Computed values

compound	symmetry	system	method	reflectance at 589 nm [%]	real refractive index (589 nm)	extinction coefficient κ (λ = 589 nm)	real refractive index (193 nm)	extinction coefficient κ (λ = 193 nm)
Ga₄AlN₂P₃	R3m, rhombohedral	at 10 GPa	DFT (r2SCAN)	24.65	2.969	0.099	2.048	2.979
sodium hydroselenide	P4/nmm, tetragonal	-	HSE06+D3(BJ)	9.903	1.918	0.000	2.477	0.855